compound, symmetry, case, method, result
IrIn6, P4/mmm, "Ag substituting for Ir, 1 in 4", GGA-PBEsol, density of states N(E) averaged over approximately EF ± 0.4 eV 0.469 states/eV per atom
Al8 Hf1 Sc3, No. 8, "Hf_Al^{0} center (site 2 of 4), calculated in a cell of 36 atoms", vdW-DF-cx, density of states N(E) averaged over approximately EF ± 0.4 eV 0.587 states/eV per atom
rock-salt HfC, -, "Na_Hf center, on 1 of 16 sublattice sites", r²SCAN, density of states N(E) averaged over approximately EF ± 0.4 eV 0.244 states/eV per atom
In3 Te4, No. 166, "Ir_In center (site 2 of 2), on 1 of 12 sublattice sites", r²SCAN+rVV10, density of states N(E) averaged over approximately EF ± 0.4 eV 0.199 states/eV per atom
Mo3 Nb2 S7 Se3, No. 8, -, r²SCAN+D3(BJ), density of states N(E) averaged over approximately EF ± 0.4 eV 0.240 states/eV per atom
Co3 Ni2 Si10, No. 139, "Zn_Si center (site 1 of 3), 10% Zn doping", HSE, density of states N(E) averaged over approximately EF ± 0.4 eV 0.265 states/eV per atom
C1 Se2 Ta1 V1, -, "Br_Se center (next to 3 Ta) in a sheet, 25% Br doping", GGA-PBEsol, density of states N(E) averaged over approximately EF ± 0.4 eV 0.390 states/eV per atom
kotulskite (PdTe), P63/mmc, -, optB88-vdW, density of states N(E) averaged over approximately EF ± 0.4 eV 0.528 states/eV per atom
Mg3 Pd2 Pt1, No. 123, "Li_Pd center, 25% Li doping", DFT-LDA, density of states N(E) averaged over approximately EF ± 0.4 eV 0.367 states/eV per atom
Ba1 Bi1 Ca1, No. 129, -, DFT-LDA, density of states N(E) averaged over approximately EF ± 0.4 eV 1.178 states/eV per atom
Ba1 Ge2 Mg2, No. 139, "Sn_Mg center, on 1 of 10 sublattice sites", GGA-PBEsol, density of states N(E) averaged over approximately EF ± 0.4 eV 0.402 states/eV per atom
Pd1 Pt2 Zn4, No. 139, "Zn_Pt^{0} center, calculated in a cell of 28 atoms", r²SCAN+SOC, density of states N(E) averaged over approximately EF ± 0.4 eV 0.278 states/eV per atom
Pd5 Te1 Y1, No. 123, "V_Y^{0} center, calculated in a cell of 28 atoms", HSE, density of states N(E) averaged over approximately EF ± 0.4 eV 0.292 states/eV per atom
C2 Fe1 Sc2, No. 12, "Ru_Fe center, on 1 of 6 sublattice sites", HSE, density of states N(E) averaged over approximately EF ± 0.4 eV 0.265 states/eV per atom; spin polarisation near the Fermi level -11.38 %; cell spin magnetic moment 8.367 μB; largest atomic spin magnetic moment 2.261 μB
Zr3AlN2, P63/mmc, "Hf substituting for Zr (6-fold site), 1 in 24", optPBE-vdW, density of states N(E) averaged over approximately EF ± 0.4 eV 0.450 states/eV per atom
Mo1 Pt2 Si3, No. 26, "Sn_Si center (next to 1 Mo, 5 Pt and 2 Si), on 1 of 12 sublattice sites", GGA-PBEsol, density of states N(E) averaged over approximately EF ± 0.4 eV 0.214 states/eV per atom
Ga1 Mg1, No. 63, "Pb_Mg center, on 1 of 12 sublattice sites", r²SCAN, density of states N(E) averaged over approximately EF ± 0.4 eV 0.286 states/eV per atom
La2CuO4, Cmce, "Sc substituting for La, 1 in 8", HSE, density of states N(E) averaged over approximately EF ± 0.4 eV 0.115 states/eV per atom
MgYSc2Cu4, R-3m, "neutral Y-on-Mg antisite, 32-atom cell", HSE, density of states N(E) averaged over approximately EF ± 0.4 eV 0.512 states/eV per atom
F2 O1 Sb2 Sr2 Ti2, No. 139, "Sn_Sb center, on 1 of 8 sublattice sites", r²SCAN, density of states N(E) averaged over approximately EF ± 0.4 eV 0.334 states/eV per atom
Fe3 Ir1, No. 225, "Al_Fe center (next to 8 Fe), on 1 of 24 sublattice sites", r²SCAN, density of states N(E) averaged over approximately EF ± 0.4 eV 0.423 states/eV per atom; spin polarisation near the Fermi level -30.15 %; cell spin magnetic moment 73.69 μB; largest atomic spin magnetic moment 3.112 μB
Ga2 La1 Y1, No. 123, "Y_Ga^{0} center, calculated in a cell of 32 atoms", HSE, density of states N(E) averaged over approximately EF ± 0.4 eV 0.535 states/eV per atom
Ir3 Mg2 Zr1, No. 65, -, r²SCAN, density of states N(E) averaged over approximately EF ± 0.4 eV 0.264 states/eV per atom
Sr3InO, Pmma, "neutral Sr vacancy (9-fold site), 30-atom cell", HSE, density of states N(E) averaged over approximately EF ± 0.4 eV 0.415 states/eV per atom